Compound; Space group; Method; Mean density of states in a window of roughly ±0.2 eV centred on EF [states/eV per atom]
Rh3YB2; P6/mmm, hexagonal; vdW-DF2; 0.412